Simulation summary

SOGGA gives a neutral Al vacancy (V_Al) (site 2 of 2) in ScIn2Al2N5 (Cm) (30-atom cell) a calculated widest gap near the Fermi level of 1.943 eV and a calculated gap between filled and empty levels of 0.000 eV.
GAM gives VW2Ge3Si3 (I4mm) a density of states within about 0.4 eV of the Fermi level of 0.284 states/eV per atom.
HSE06 gives Ga4Al3N7 (Cm) a lattice constant a of 13.67 Å, a lattice constant b of 3.142 Å, a lattice constant c of 7.690 Å and a β of the conventional cell of 111.9 °.
HSE06 gives CdHg3SSe3 (Amm2) (remark: doubtful: the gap is so narrow that the bands may be inverted) a hole mass (harmonic mean over directions) of 0.080 m_e.
mBEEF predicts that KRb3Al4As4O2 (P1) has an electron effective mass of 0.35 electron masses.
HSE06 predicts that Al5As2Sb3 (Cm) has a volume of 26.6 Å³ per atom.
LDA gives As incorporated on the Te sublattice (As_Te) in WMo2S5Te (P3m1) (1 in 7) (remark: doubtful) a net spin moment of the cell of 0.276 μB and a largest spin moment on one atom of 0.018 μB.
HSE06+D3 predicts that a sheet of WMoS3Te (Pm) (2 layers) has a cleavage energy of 0.37 J/m².